First-principles data

HSE06 with spin-orbit coupling where it matters, at 300 K gives Al1 N1 a HSE06 electron DOS mass of 0.31 m0.
HSE06 with spin-orbit coupling where it matters, at 300 K predicts that CdGeN2 (Pna21) has a HSE06 electron DOS mass of 0.18 m0.
HSE06 with spin-orbit coupling where it matters, at 300 K predicts that Ga2 In1 N3 (Cmc21, No. 36) has a HSE06 electron DOS mass of 0.17 m0.
HSE06 with spin-orbit coupling where it matters, at 300 K predicts that S1 Se2 Zn3 (Cc, No. 9) has a HSE06 electron DOS mass of 0.16 m0.